1. AlPt2 (#189): DFT (PBE) volume per atom 15.4 Å³ per atom
2. Cd2HfF8 (I-42m): r2SCAN+rVV10 volume per atom 13.2 Å³ per atom
3. Fe2BaO4 (#82), transition: Curie: r2SCAN linear response, mean field mean-field Curie temperature from linear-response theory 1536 K
4. Sn3Pb2Cs4 (#4): r2SCAN meta-GGA density 4.89 g/cm3, atomization energy per atom 2.36 eV/atom